beta-N4Si3, (Si_N–Si_N) defect complex, charge -1, spin 1/2, on the N site with 3 Si at a mean 1.73 Å and the N site with 3 Si at a mean 1.73 Å, about C1 symmetry; PBEsol on HSE06 geometries (remark: this charge is never the stable one); net spin on all the N atoms 0.40 electrons; net spin on all the Si atoms 0.60 electrons